barium metatantalate in P4/mmm by PBEsol => formation energy from the elements -3.04 eV atom⁻¹
Cr4Zn in I4/m by MACE-MPA-0 (machine-learned potential) => bulk modulus K 136 GPa
Mg7CdO8 in Pmmm by PET-MAD-S 1.6 (machine-learned potential) => κ$_{l}$,avg (300 K) 11.59 W/(m K), average κ$_{L}$ at room temperature (isotopically pure) 11.96 W/(m K)
GeSi2 in P-3m1, +3% biaxial strain in the (0001) plane by Tersoff (force field) => volume 21.8 Å³/atom